Simulation summary

| crystal | space group | case | theory | remark | result |
|---|---|---|---|---|---|
| Ni(acac) adsorbed on Ni(111) | - | acac: acetylacetonate | RPBE//rev-vdW-DF2 | the same calculation in rev-vdW-DF2 missed its lab check | formation energy (against Ni(s), CH4(g), H2O(g) and H2(g)) 6.61 eV |
| amorphous SiO2 with 4.1 OH per nm² | - | reaction [C4H12NSi]* + Mo(PhEt)2 → [C4H12NSi]Mo(PhEt)* + PhEt (Mo(PhEt)2 = bis(ethylbenzene)molybdenum) at a full inhibitor layer of bis(dimethylamino)dimethylsilane (bound by SiMe2(NMe2)2 + H* → SiC4H12N* + C2H7N; 2.1 per nm²), 1.45 nm² cell, gas at 10 Pa | transition-state theory on rev-vdW-DF2//r2SCAN+rVV10 | not checked against measurements; from a constrained structure, not a true saddle; one patch of a glass that a learned potential made; the slab has a lower form; with estimated vibrations | log10 of the net rate per site in s⁻¹, ignoring competing reactions (150 °C) -20.5; log10 of the net rate per site in s⁻¹, ignoring competing reactions (250 °C) -16.5; log10 of the net rate per site in s⁻¹, ignoring competing reactions (350 °C) -13.9 |
| supported Ta_6 cluster on bare α-Al2O3(0001) | - | lowest form found, unreacted with the surface | HSE06+D3(BJ)//r2SCAN+rVV10 | the same calculation in r2SCAN+rVV10 missed its lab check; the program warned about an electronic state; the flat form isn't level | binding energy per atom against isolated adatoms (positive if bound) 2.26 eV; binding energy per atom against free atoms (positive if bound) 5.93 eV; energy to split into adsorbed clusters of 4 and 2 atoms 4.30 eV |
| the aqueous cleavage of the Si-O bond of SiF3-OSiF3 (a cluster model of SiO2) by HF with H3O⁺ | - | 3 further explicit waters, etchant at 1 mol/L, its parts already together, associative path | r2SCAN-D4/SMD//B3LYP-D4 | this method missed its lab check; in ωB97M-V/SMD it lies below a neighboring minimum, so is no barrier from that side | Gibbs energy of the first transition state relative to the separated reactants (Si-F forms and H transfer, 25 °C) 26.4 kJ/mol; Gibbs energy of the fourth transition state relative to the separated reactants (Si-O breaks, 25 °C) 29.8 kJ/mol |
| polar orthorhombic Hf0.5Zr0.5O2 (space group 29) with a cation-site Ti fraction of 6.25% | - | (111) film at 0% biaxial strain, one quasi-random Hf15Zr15Ti2O64 cell | DFT (r2SCAN) | not checked against measurements | mean static permittivity (at fixed strain) 26.3; static permittivity normal to the film (at fixed strain) 25.9; mean optical permittivity 4.99; static permittivity along the long axis a (at fixed strain) 22.2; static permittivity along b (at fixed strain) 28.5; static permittivity along the polar axis c (at fixed strain) 28.0 |
| amorphous InGaZnO4 | - | Ga atom (neighbours O at 1.79, 1.83, 1.83 and 1.89 Å; nearest metal Ga at 3.08 Å; 3.79 Å from the defect) at interstitial H (charge +1; as a hydroxyl; nearest metals Ga at 2.4 Å, Zn at 2.5 Å, In at 2.7 Å, Ga at 2.8 Å and In at 3.1 Å) | LAK ΔSCF on r2SCAN geometries | not checked against measurements; a learned potential made the glass; without the cell's charged background, about 0.2 eV higher per unit of positive charge | core-level Ga 2p binding-energy shift (relative to its element's mean in the defect-free film) 0.24 eV |
| gaseous InH(NH2)2 | - | name: diamidohydridoindium | ωB97M-V//ωB97X-D3(BJ) | - | N 2p share of the orbital emptied by vertical ionization 98 %; root-mean-square radius of the orbital emptied by vertical ionization 2.0 Å |
| gas-phase dissociation SiF(OMe)3⁺ → Si(OMe)3⁺ + F | - | - | ωB97M-V//ωB97X-D3(BJ) | not checked against measurements | dissociation energy at 0 K 3.05 eV |
| first intermediate in the aqueous cleavage of the B-O bond of B(OH)2-OSi(OH)3 (a cluster model of borosilicate glass) by HF with acetic acid | - | 3 further explicit waters, etchant at 1 mol/L, its parts already together, associative path; at this point: adduct | ωB97M-V/SMD//B3LYP-D4 | - | B-O Wiberg bond order (bond to the leaving group) 0.79; intrinsic atomic orbital charge on the central B 0.93 e; intrinsic atomic orbital charge on the leaving O -0.90 e; B-F Wiberg bond order (new bond) 0.61 |
| amorphous HfO2 with 6.7×10¹⁴ OH/cm² | - | MoCl5 adsorbed on a full inhibitor layer of (dimethylamino)trimethylsilane (bound by SiMe3(NMe2) + H* → SiC3H9* + C2H7N; 2.5 per nm²), less one molecule per cell,, 1.19 nm² cell, gas at 10 Pa | transition-state theory on optB88-vdW//r2SCAN+rVV10 | not checked against measurements; one patch of a glass that a learned potential made; with estimated vibrations | log10 of the equilibrium fractional coverage by the intact molecule, ignoring reactions (400 °C) -0.2 |
| aqueous oxidation of the Si-Si bond of SiH3-SiH3 (a cluster model of silicon) by H2O2 with HCl | - | 3 further explicit waters, etchant at 1 mol/L, its parts already together, one-step oxidation | DLPNO-CCSD(T)/CBS//B3LYP-D4 plus ωB97M-V/SMD solvation | this method missed its lab check; the change with temperature is unreliable | log10 of the Eyring rate per bond in s⁻¹ (80 °C, 1 mol/L of preassociated etchant) -8.3 |
| gaseous Sb(SiH3)2⁺ | - | cation of: bis(silyl)antimony | ωB97M-V//ωB97X-D3(BJ) | - | ground-state spin multiplicity 1 |
| hydroxylated monoclinic ZrO2 (-111) facet with 4.5 μ-OH groups per nm² | - | surface O atom (bonded to H and Zr, and to Si of the adsorbate; 0.5 Å above the adsorbate-free surface's top heavy atom) beside reacted SiH2Cl2 (split into SiH2 (on O) and 2 × Cl (on Zr)), coverage 0.75 per nm² | r2SCAN on r2SCAN+rVV10 geometries | other products may be lower | Bader charge of O (ground state) -1.43 e; Bader charge of O (with the core hole, counting its charge) -0.89 e |
| gaseous Si3H8 | - | - | PBE0-D3(BJ) | - | Si-H distance (centre to ligand) 1.489 Å; Si-Si distance (centre to ligand) 2.338 Å; intrinsic atomic orbital charge on the central Si 0.15 e |
| Si–O bond breaking by HF2⁻(aq) in the SiF3-OB(OH)2 cluster model of borosilicate glass | - | 3 further explicit waters, etchant at 1 mol/L, an alternative to the lowest path found, associative path | PBE0-D3(BJ)/SMD//B3LYP-D4 | this method missed its lab check; rough, as a constrained structure stands in for a saddle | Gibbs energy barrier at 25 °C (largest rise from the reactants or any minimum reached first) 25.5 kJ/mol |
| S at the Σ5 (310)[001] symmetric tilt grain boundary in fcc Cu | - | substituting for Cu 1.1 Å from the boundary plane, one solute atom per 0.81 nm² | DFT (r2SCAN) | this method missed its lab check | segregation energy from a substitutional site in bulk Cu (negative if bound) -1.03 eV |
| amorphous oxide with a metal composition of In:Ga:Zn = 1:3:6 | - | Zn atom (bonded to 4 O at 1.92 to 2.00 Å), defect-free, quenched sample 4 | DFT (r2SCAN) | such values missed their lab check; a learned potential made the glass | quadrupole coupling C_Q of ⁶⁷Zn 13.9 MHz; field-gradient asymmetry η 0.77 |
| isolated neutral Mg–Lu diatomic system | - | lowest electronic state found | scalar-relativistic r2SCAN | - | energy of the next electron configuration found above the lowest (0.7 Å apart) 0.03 eV; energy of the next electron configuration found above the lowest (0.8 Å apart) 0.41 eV; energy of the next electron configuration found above the lowest (0.9 Å apart) 0.22 eV; energy of the next electron configuration found above the lowest (1 Å apart) 0.31 eV; energy of the next electron configuration found above the lowest (1.1 Å apart) 0.04 eV; energy of the next electron configuration found above the lowest (1.2 Å apart) 0.54 eV |
| the reaction CH2CHCHC* → CHCHCHC* + H* on Ru(0001) | - | - | optB88-vdW//rev-vdW-DF2 | the same calculation in rev-vdW-DF2 missed its lab check | activation barrier from the adsorbed reactant 0.43 eV |
| [Al(C2H4NO2)2(H2O)2]⁺ cation in water | - | octahedral, singlet, ligand bound by 2 amine N and 2 carboxyl O; ligand, in any protonation state: glycinate | ωB97M-V/SMD//B3LYP-D4 with no outer waters | - | Wiberg bond order from Al to the ligand's carboxyl O 0.44; Wiberg bond order from Al to the ligand's amine N 0.36; Wiberg bond order from Al to water 0.35 |
| [TaO(OH)3(H2O)2](aq) + H2O2(aq) = [Ta(O2)(OH)3(H2O)2](aq) + H2O | - | ligand, in any protonation state: peroxide | ωB97M-V/SMD//B3LYP-D4 with no outer waters | not checked against measurements, and ωB97M-V/SMD's mean absolute error on binding constants is 8.1 log units | log10 of the equilibrium constant at 25 °C 6.3; standard Gibbs energy of reaction at 25 °C -35.8 kJ/mol |
| bond cleavage in SiH2Cl2* giving SiHCl2* + H* on Si-terminated C54-TiSi2(111) after preadsorption of 10.3 Cl atoms nm⁻² | - | 1.36 nm² cell | harmonic transition-state theory on rev-vdW-DF2 | this method missed its lab check on clean surfaces' barriers; the surface itself rearranges; the layer rearranges into a lower form than its reference; an adsorbed state may be short-lived; the layer has a lower arrangement that the search missed; counts from the reactant's rearranged layer; the top may be too high, as its layer is in a higher form than the reactant's; may include a further rebuilding of the surface | log10 of the forward rate constant in s⁻¹ (200 °C) -3.5; log10 of the forward rate constant in s⁻¹ (300 °C) -0.8; log10 of the forward rate constant in s⁻¹ (400 °C) 1.1 |
| the gas-phase dissociative electron attachment e⁻ + SeH(CF3) → Se(CF3) + H⁻ | - | - | ωB97M-V//ωB97X-D3(BJ) | not checked against measurements | thermochemical threshold energy at 0 K 2.49 eV |
| wz-AlN:Ca,Ta with 8.33% Ca and 4.17% Ta as percentages of all cation sites | - | stress-free, one quasi-random Al42Ca4Ta2N48 cell, uniform polarization reversal through the layered hexagonal structure | r2SCAN+rVV10 | not checked against measurements | switching barrier 188.1 meV per formula unit; energy of the reversed state relative to the start, with the dopants left in place 3.6 meV per formula unit; spontaneous polarization (half the charge switched along c) 125.7 μC/cm² |
| an isolated pair of neutral Ar and Mn atoms | - | lowest electronic state found, relative to the separate atoms | scalar-relativistic CCSD(T) | not checked against measurements | interaction energy (0.6 Å apart) 523.3 eV; interaction energy (0.7 Å apart) 300.9 eV; interaction energy (0.8 Å apart) 175.7 eV; interaction energy (0.9 Å apart) 110.5 eV; interaction energy (1 Å apart) 74.74 eV; interaction energy (1.1 Å apart) 50.40 eV |
| W2N | R-3m | - | RPBE//rev-vdW-DF2 | not checked against measurements | harmonic enthalpy of formation at 298 K (from solid W and N2 gas at 1 bar) -0.033 eV/atom |
| Ni2CaSi | P6_3/mmc | - | PBEsol + Boltzmann transport | the same calculation in r2SCAN missed its lab check | phonon-limited resistivity at 373 K (along a) 10.4 μΩ cm; phonon-limited resistivity at 373 K (along c) 55.2 μΩ cm; phonon-limited resistivity at 373 K (averaged over directions) 14.3 μΩ cm |
| a-Si3N4 with 4.3 NH2/nm² and 4.3 NH/nm² | - | reaction N-H* + Hf(MeCp)2Me(OMe) → N-Hf(MeCp)2Me* + MeOH (Hf(MeCp)2Me(OMe) = methoxo(methyl)bis(methylcyclopentadienyl)hafnium) at a full inhibitor layer of acetylacetone (enol) (bound by Hacac + NH2* → C5H7O2* + NH3; 3.4 per nm²), 1.16 nm² cell | HSE06-D3(BJ)//r2SCAN+rVV10 | not checked against measurements; from a constrained structure, not a true saddle; its edge-sharing tetrahedra may be unusually reactive; one patch of a glass that a learned potential made; the slab has a lower form | transition-state energy (relative to the separated reactants) 7.91 eV; activation barrier (from the adsorbed state) 8.74 eV; shift of the transition-state energy by the inhibitor (inhibited less uninhibited surface, each at its best site) 8.16 eV |
| gadolinium-doped wurtzite Al0.75Sc0.25N (12.5% of cation sites) | - | stress-free, one quasi-random Al30Sc12Gd6N48 cell | r2SCAN+rVV10 | - | static permittivity perpendicular to c (at fixed strain) 10.19; static permittivity along c (at fixed strain) 14.27 |
| alpha-SnO | - | Pd_i center | hybrid DFT (HSE06) | - | distance from the Pd atom to its nearest neighbour, Sn (charge 0) 2.49 Å |
| isolated neutral Ru–I diatomic system | - | lowest electronic state found | scalar-relativistic r2SCAN | - | highest occupied orbital energy (0.35 Å apart) -4.04 eV; highest occupied orbital energy (0.4 Å apart) -3.40 eV; highest occupied orbital energy (0.45 Å apart) -4.85 eV; highest occupied orbital energy (0.5 Å apart) -4.94 eV; highest occupied orbital energy (0.6 Å apart) -3.83 eV; highest occupied orbital energy (0.7 Å apart) -2.93 eV |
| amorphous oxide with a metal composition of In:Ga:Zn = 2:2:1 | - | O atom (bonded to 4 In; to 4 In and 1 Ga without the defect; 2.98 Å from the defect) at interstitial H (charge -1; as a hydroxyl; nearest metals Zn at 2.6 Å, In at 2.7 Å, In at 2.8 Å, In at 3.0 Å and Ga at 3.2 Å) | DFT (r2SCAN) | not checked against measurements; a learned potential made the glass; metals trap two of the electrons, and in HSE06 such forms are almost never as stable as charge +1; includes a lasting rearrangement of the glass; without the cell's charged background, about 0.2 eV higher per unit of positive charge; with the core hole its sign may differ | initial-state O 1s binding-energy shift (relative to its element's mean in the defect-free film) -0.54 eV; initial-state O 1s binding-energy shift (relative to the same atom without the defect) -0.74 eV |